DFT results

Argon atoms randomly occupying ruthenium lattice sites in ruthenium aluminide (Pm-3m, no. 221) (6% of Ru sites, equivalent to 2.8 per 100 total lattice sites) was studied in PBEsol, where its shortest Ar–Ar distance equals 2.72 Å, its minimum interatomic distance r_min for Ar-Ru pairs equals 2.66 Å, its minimum interatomic distance r_min for Ar-Al pairs equals 2.52 Å, its shortest Ru–Ru distance equals 2.85 Å, its minimum interatomic distance r_min for Ru-Al pairs equals 2.39 Å and its shortest Al–Al distance equals 2.70 Å.